Simulation summary

compound & case & theory & remark & log10(reaction probability per collision from the gas) at 300 °C, site blocking by the layer ignored \\
\hline
Cp2MoH2(ads) → CpMoH2(ads) + Cp(ads) on Mo(110) with 11.4 O/nm² preadsorbed & slab area 1.75 × 10⁻¹⁴ cm² per cell & harmonic transition-state theory on r2SCAN+rVV10//rev-vdW-DF2 & the same calculation in rev-vdW-DF2 missed its lab check on clean surfaces' barriers; the layer has a lower arrangement that the search missed; the barrier may be far too high, as the path may not begin at the reactant's lowest pose; the saddle has no imaginary mode on a rigid slab; the layer rearranges into a higher form than its reference, and a lower one may exist; may be too fast, as any rise to the separated fragments isn't counted & 0.0 \\
elementary step HCOOH* → HCOO* + H* on EtCp-covered Ir(111) (1.9 EtCp nm⁻²) & slab area 1.61 × 10⁻¹⁴ cm² per cell & harmonic transition-state theory on rev-vdW-DF2 & this method missed its lab check on clean surfaces' barriers; any barrier to entering the layer is left out & -0.1 \\
the reaction AlH3(N(CH3)3)* → AlH3* + N(CH3)3* on Ru(0001) precovered with 1.3 hfac per nm² & 1.59 nm² cell, hfac: hexafluoroacetylacetonate & harmonic transition-state theory on RPBE//rev-vdW-DF2 & may be too fast, as any rise to the separated fragments isn't counted & 0.0 \\
the reaction Rh(EtCp)(chd)* → Rh(cyclo[C(CHCH3)CHCHCHCH])(chd)* + H* on Rh(211) precovered with 7.9 O per nm² & 1.78 nm² cell, chd: 1,3-cyclohexadiene & harmonic transition-state theory on RPBE//rev-vdW-DF2 & the layer rearranges into a higher form than its reference, and a lower one may exist; may be too fast, as any rise to the separated fragments isn't counted & -28.7 \\